When the aqueous cleavage of the Si-H bond of Si-H on the dimer of a nine-atom cage cut from Si(100) and capped with H (a cluster model of silicon) by OH⁻ (3 added explicit waters, c(etchant) = 1 mol/L, along the associative path) is calculated with r²SCAN-D4/SMD//B3LYP-D4 (remark: this method missed its lab check; the change with temperature is unreliable), the common logarithm of the transition-state theory (TST) rate per bond per second in 1 molar etchant at 80 °C is 1.5.
When the splitting of [B(OH)<sub>3</sub>-OH]⁻ at its B-O bond by HF with water as the solvent (microsolvated by 3 additional H2O, c(etchant) = 1 mol/L, dissociative path) is calculated with DLPNO-CCSD(T)/CBS//B3LYP-D4 plus ωB97M-V/SMD solvation (remark: this method missed its lab check; the change with temperature is unreliable), the common logarithm of the transition-state theory (TST) rate per bond per second in 1 molar etchant at 80 °C is 8.9.
We ran PBE0-D3(BJ)/SMD//B3LYP-D4 on the [Ga(OH)<sub>3</sub>-OSi(OH)<sub>3</sub>]⁻ + OH⁻ reaction (Ga–O bond cleavage, aqueous, cluster model of Ga silicate) (3 additional explicit water molecules, 1 M etchant, hydrolysis) (remark: this method missed its lab check; the change with temperature is unreliable; continuum solvation is poor at so high a charge; the metal has fewer neighbors than in many solids, so may react far more easily than its film; the metal may hold too few waters; ωB97M-V's barriers on metals are below measured ones; forms with a further bridge, which can be much lower, were left out) and found that its common logarithm of the transition-state theory (TST) rate per bond per second in 1 molar etchant at 80 °C is 5.7.
We ran DLPNO-CCSD(T)/CBS//B3LYP-D4 plus ωB97M-V/SMD solvation on the aqueous cleavage of the Ge-Ge bond of GeH3-GeH3 (a cluster model of germanium) by OH⁻ (3 further explicit waters, etchant at 1 mol/L, direct path with no adduct) (remark: this method missed its lab check; the change with temperature is unreliable; ωB97M-V's barriers for Ge and SiGe are far above those from measured etch rates) and found that its common logarithm of the transition-state theory (TST) rate per bond per second in 1 molar etchant at 80 °C is -4.0.